Computed values

TiN(100) (clean surface), reaction MoF6 → MoF6* (between the inhibitors) at a full inhibitor layer of butanethiol (bound by BuSH → C4H9S* + ½ H2; 5.6 per nm²), less one molecule per cell,, 1.78 nm² cell; rev-vdW-DF2//r2SCAN+rVV10 (remark: not checked against measurements; the inhibitors move aside, over an unknown barrier; the reference layer relaxed to a lower form; the top may be a constrained point on the way into the layer); transition-state energy (relative to the separated reactants): -0.72 eV
the aqueous equilibrium [Fe(C3H4N2)(H2O)5]²⁺ ⇌ [Fe(C3H4N2)(OH)(H2O)4]⁺ + H⁺, ligand, in any protonation state: pyrazole; LC-ωPBE-D3(BJ)/SMD//B3LYP-D4 with no outer waters and a literature proton hydration energy (remark: the same calculation in ωB97M-V/SMD missed its lab check; the method's mean absolute error on like measurements is 4.1 log units); pKa at 25 °C: 9.2
hydroxyl-covered (0001) face of alpha-Al2O3 with 15.3 bridged OH groups/nm², gain peak (mostly the O-H stretch of weakly hydrogen-bonded OH bonded to two Al) in the infrared difference spectrum (after less before, reacting groups only, field normal to the surface, 20 cm-1 line width) of the step O-H* + O-MoF5* → (O)2MoF4* + HF (earlier: MoF6 binds at O-H and loses F as HF), 1.4 nm² cell; r2SCAN+rVV10 (remark: not checked against measurements; the product may have lower forms); infrared intensity gained (per cell, as that of one line of the same height): 1.5 km/mol
neutral N atom interacting with a neutral Pt atom in vacuum, lowest electronic state found, relative to the separate atoms; scalar-relativistic Hartree-Fock (remark: not checked against measurements; lacks spin-orbit coupling, which matters here); interaction energy (0.8 Å apart): 143.5 eV; interaction energy (0.9 Å apart): 82.13 eV; interaction energy (1 Å apart): 47.41 eV; interaction energy (1.1 Å apart): 27.22 eV; interaction energy (1.2 Å apart): 15.26 eV; interaction energy (1.3 Å apart): 8.261 eV
reaction MoH2Cp2(g) + 5 N2H4(g) → Mo(s) + 10 HCN(g) + 11 H2(g); rev-vdW-DF2 (remark: this method missed its lab check, putting depositions too far uphill); electronic reaction energy: 10.83 eV; reaction free energy with each gas at 1 bar (200 °C): -2.22 eV; reaction free energy with each gas at 1 bar (300 °C): -4.34 eV; reaction free energy with each gas at 1 bar (400 °C): -6.49 eV
gas-phase dissociation Ni(CO)3(NCMe) → Ni(CO)2(NCMe) + CO, NCMe: acetonitrile; B2GP-PLYP-D3(BJ)//ωB97X-D3(BJ) (remark: not checked against measurements); bond dissociation energy at 0 K: 1.51 eV
4H-carborundum (space group P63mc, No. 186), Na_i, 4H polytype, charge +1, no free-carrier scattering, averaged over directions; HSE06 (partly with r2SCAN force constants) + T-matrix and Boltzmann transport (remark: the same calculation in r2SCAN missed its lab check on dopants that give free carriers; the defect's scattering is probably a little low; from a small supercell, whose images affect the defect strongly); lattice thermal conductivity at 300 K (1e17 defects/cm³): 471 W/(m K); lattice thermal conductivity at 300 K (1e18 defects/cm³): 467 W/(m K); lattice thermal conductivity at 300 K (1e19 defects/cm³): 437 W/(m K); lattice thermal conductivity at 300 K (1e20 defects/cm³): 315 W/(m K); lattice thermal conductivity at 300 K (1e21 defects/cm³): 152 W/(m K)
PH adsorbed on Cu(111); RPBE//rev-vdW-DF2 (remark: the same calculation in rev-vdW-DF2 missed its lab check); formation energy (against PH3(g) and H2(g)): -0.09 eV
dissociation of cyclo[CH2CH2CH2CH2CH2]* into cyclo[CH2CH2CH2CH2CH]* and H* on the Si-terminated (011) surface of MnP-type RhSi (axes b < a < c); optB88-vdW//rev-vdW-DF2 (remark: the same calculation in rev-vdW-DF2 missed its lab check); activation barrier from the adsorbed reactant: 1.15 eV; energy of the transition state relative to the gas-phase reactant: 0.56 eV
O vacancy in the interfacial region of orthorhombic Hf0.5Zr0.5O2(100) on amorphous SiO2, 0.6 Å into the amorphous SiO2 from interface 1, total charge +1, reaction: H in the O vacancy → the vacancy + H on a nearby anion; r2SCAN + harmonic transition-state theory (remark: one path at one site in one model; only H's modes are counted, with one too many at the saddle; no tunnelling; not checked against measurements); kinetic isotope effect on the forward rate, hydrogen over deuterium (at 125 °C): 0.9; kinetic isotope effect on the forward rate, hydrogen over deuterium (at 400 °C): 0.9; kinetic isotope effect on the reverse rate, hydrogen over deuterium (at 125 °C): 1.7; kinetic isotope effect on the reverse rate, hydrogen over deuterium (at 400 °C): 1.4
gas-phase dissociative ionization e⁻ + AlMe(Me-amd) → Al(Me-amd) + CH3⁺ + 2 e⁻, Me-amd: N,N'-dimethylacetamidinato; ωB97M-V//ωB97X-D3(BJ) (remark: not checked against measurements); thermochemical threshold energy at 0 K: 11.64 eV
ZnO (zinc monoxide) (space group P63mc, No. 186), cubic stacking band of 4 layers on (0001), both faces together; HSE06 on r2SCAN geometries (remark: not checked against measurements); fault energy: 163 mJ/m²
gaseous Si(OH)(OMe)3, name: hydroxytrimethoxysilane; ωB97X-D3(BJ); shortest Si-O distance (center to ligand): 1.627 Å; longest Si-O distance (center to ligand): 1.637 Å; smallest O-Si-O angle: 107 degrees; largest O-Si-O angle: 114 degrees
O-vacancy defect near the interface of an amorphous HfO2 film on amorphous InGa3Zn2O8, 5.5 Å into the amorphous HfO2 from interface 2, at a site bonded to 4 Hf, Fermi level at the VBM of amorphous InGa3Zn2O8, against O2 molecules; DFT-r2SCAN (remark: one site in one model; a nearby site is lower; a lower state of another sort isn't counted; a lower structure may be missing; not checked against measurements); formation energy (charge +2): 1.35 eV
gas-phase dissociative electron attachment e⁻ + Si(CH2tBu)F3 → SiF3 + CH2tBu⁻; ωB97M-V//ωB97X-D3(BJ) (remark: not checked against measurements); thermochemical threshold energy at 0 K: 4.20 eV
restructured amorphous SiO2 surface bearing OH groups following uptake of 0.7 HF per nm², reaction HF(g) → HF(surface, split or whole), 1.45 nm² cell; (RPA+rSE)@PBEsol//r2SCAN+rVV10 (remark: not checked against measurements; a rebuilt layer, which a real surface needn't reach; one patch of a glass that a learned potential made); mean reaction energy (from zero up to this coverage): -1.15 eV
TiO2(101) (anatase, clean surface), ordered monolayer of the alcohol C4H10O (R-OH → RO* + H*, R = butyl, H* on a surface anion), 2.58 molecules per nm², 1 per cell; rev-vdW-DF2 (remark: this kind of calculation missed its lab check; such changes were mostly too negative; protons moved, so the layer isn't quite the equation's product); change in work function on coating (the step in the vacuum level, with no band bending): -1.86 eV
amorphous InGaO_x (In/Ga = 1/1), O atom (bonded to 2 In and 1 Ga; 3.18 Å from the defect) at an O vacancy (charge +2; the missing O was bonded to 3 In and 1 Ga; nearest metals Ga at 2.0 Å, In at 2.3 Å, In at 2.5 Å, In at 2.7 Å and In at 3.3 Å); LAK on r2SCAN geometries (remark: such values missed their lab check; a learned potential made the glass); quadrupole coupling C_Q of ¹⁷O: 5.34 MHz
pre-reactive complex for gas-phase ligand exchange between MoF6 and Al(C2H5)3 to form Mo(C2H5)F5 and Al(C2H5)2F, singlet; PBE0-D3(BJ)//ωB97X-D3(BJ) (remark: not checked against measurements); enthalpy at 298 K relative to the separated reactants: -27.7 kJ/mol
amorphous ZrSiO4, reaction Zr-O + H2O → Zr-OH + H-O of one molecule with one Zr-O bond, at one 2.02 Å bond picked for a low product, with the attacked Zr bonded to 6 O, and the leaving O to 3 Zr at angles of 92° and 159° to the bond, before the molecule comes; r2SCAN+rVV10 (remark: a learned potential made the glass); Bader charge of the attacked Zr: 2.74 e; Bader charge of the leaving O: -1.25 e
diamond cubic Si (space group Fd-3m), Ta on Si's site, net spin 0 μB at charge +1 and 1 μB at charge 0; HISS (remark: such values missed their lab check); relaxation energy (charge 0, from the geometry of charge +1): 0.71 eV
wurtzite GaN with Dy on 33.3% of the cation sites, stress-free, one quasi-random Ga32Dy16N48 cell; r2SCAN+rVV10 (remark: not checked against measurements); longitudinal sound speed along c at open circuit: 5.84 km/s
the gas-phase dissociation AlCpCl2⁻ (rearranged) → AlCl2 + Cp⁻; ωB97M-V//ωB97X-D3(BJ) (remark: not checked against measurements); dissociation energy at 0 K: 2.32 eV
Si-F bond breaking in SiF3-F (etchant: NH3, solvent: water), 3 further explicit waters, etchant at 1 mol/L, associative path; ωB97M-V/SMD//B3LYP-D4 (remark: this method missed its lab check); electronic energy of the reactant complex relative to the separated reactants: -14.7 kJ/mol; electronic energy of the first intermediate relative to the separated reactants (adduct): -135.9 kJ/mol; electronic energy of the second transition state relative to the separated reactants (2 H transfers): -61.4 kJ/mol; electronic energy of the second intermediate relative to the separated reactants (adduct): -68.5 kJ/mol; electronic energy of the third transition state relative to the separated reactants (Si-N forms): -44.7 kJ/mol; electronic energy of the third intermediate relative to the separated reactants (adduct): -130.8 kJ/mol
amorphous HfO2 with 6.7 OH/nm², bis(ethylcyclopentadienyl)ruthenium adsorbed on a full inhibitor layer of acetylacetone (enol) (bound by Hacac + OH* → C5H7O2* + H2O; 3.3 per nm²), 1.19 nm² cell; transition-state theory on HSE06-D3(BJ)//r2SCAN+rVV10 (remark: not checked against measurements; crowded by its periodic images; one patch of a glass that a learned potential made; with estimated vibrations); Arrhenius activation energy of molecular desorption (250 °C): 0.75 eV; log10 of the rate constant of molecular desorption in s⁻¹ (150 °C): 9.3; log10 of the rate constant of molecular desorption in s⁻¹ (250 °C): 11.1; log10 of the rate constant of molecular desorption in s⁻¹ (350 °C): 12.2
gas-phase reaction Si(CH3)3(OCH3) + Si(NH2)(OSiH3)3 → Si(CH3)3(NH2) + Si(OCH3)(OSiH3)3, second reactant: a molecular model of an amino group on oxide; surface modeled: silicon oxynitride; transition-state theory with Eckart tunneling on ωB97M-V//ωB97X-D3(BJ) (remark: not checked against measurements); log10 of the reaction probability per collision (100 °C, high-pressure limit): -20.9; log10 of the reaction probability per collision (200 °C, high-pressure limit): -18.5; log10 of the reaction probability per collision (300 °C, high-pressure limit): -16.9; log10 of the reaction probability per collision (400 °C, high-pressure limit): -15.7
breaking of the silicon-silicon bond in SiH2(OH)-SiH2F (a molecular model of silicon) by the OH⁻ ion in water, 3 further explicit waters, etchant at 1 mol/L, associative path; B3LYP-D4/C-PCM (remark: this method missed its lab check); Gibbs energy rise at 25 °C (between the two points that set ωB97M-V's barrier): 57.5 kJ/mol
Ni adatom on a free-standing 1H-MoS2 monolayer with a nearest-neighbour S divacancy in the top layer; rev-vdW-DF2 on r2SCAN+rVV10 geometries (remark: not checked against measurements; the top is a crossing of two electronic states; assumes that the spin changes freely); barrier to pass through the sheet from where it lands (from above): 3.10 eV; barrier to pass through the sheet from where it lands (from below): 2.22 eV
the (11-26) twin boundary in WC-type MoP; LAK + Landauer transport (remark: the same calculation in r2SCAN missed its lab check on pure metals' clean boundaries); specific resistance: 1.78 fΩ m²; mean electron reflection probability: 56.0 %; Landauer conductance per area: 0.3154 ×10¹⁵ S/m²
the reaction Ni(Cp)* → Ni* + (Cp)* on Al/Ni-terminated NiAl(110); r2SCAN+rVV10//rev-vdW-DF2 (remark: this method puts whole depositions too far uphill); reaction energy (each species adsorbed separately): 1.48 eV
reaction WOCl4(g) + Si2H6(g) → WO(SiH3)Cl3(g) + SiH3Cl(g); CCSD(T)//ωB97X-D3(BJ) (remark: not checked against measurements); reaction enthalpy at 298 K: -23.3 kJ/mol
amorphous InGaZnO_x (In/Ga/Zn molar ratio 2/1/3), O atom (neighbours Ga at 1.84 Å (which has 3 O), Zn at 2.00 Å (4 O), In at 2.40 Å (5 O), In at 2.46 Å (6 O); 2.54 Å from the defect) at an O vacancy (charge +1; the missing O was bonded to 1 Ga and 3 Zn; nearest metals Ga at 1.8 Å, Zn at 1.9 Å, Zn at 2.4 Å, Zn at 2.4 Å and Zn at 3.3 Å); DFT-r2SCAN (remark: not checked against measurements; a learned potential made the glass; it may ionize in a larger cell; this form is never the stable one in HSE06); isotropic ¹⁷O hyperfine coupling: -37.3 MHz; principal ¹⁷O hyperfine value (smallest in size): -27.1 MHz; principal ¹⁷O hyperfine value (middle in size): -27.4 MHz; principal ¹⁷O hyperfine value (largest in size): -57.5 MHz